We ran r²SCAN on BaBeSiO<sub>4</sub> (Cm, No. 8) and found that its volume is 13.7 Å3/atom.

We ran r²SCAN on the (111) surface of Ba2DySbO6 (Fm-3m) and found that its specific surface energy is 1.68 J m-2.

We ran r²SCAN on NaBa<sub>2</sub>InO<sub>4</sub> (P4/mmm, No. 123) and found that its B<sub>0</sub> is 69 GPa.

When AsTeS2 (P1) is calculated with r²SCAN, the volume is 33.3 Å3/atom.

When HfZr3O (R-3) is calculated with r²SCAN, the G-modulus is 66 GPa and the tensile modulus is 170 GPa.

We ran r²SCAN on Fe<sub>5</sub>Co<sub>4</sub>Ge (R-3m, No. 166) (remark: 47% if the elements aren't told apart) and found that its area fraction of the dominant facet family in the Wulff shape is 29 %.

When YFeSi<sub>2</sub> (P2<sub>1</sub>/m, No. 11) is calculated with r²SCAN, the net spin moment is 0.00 μB/atom.

When UIrAl (P-62m, No. 189) is calculated with r²SCAN, the formation enthalpy is -0.81 eV atom⁻¹.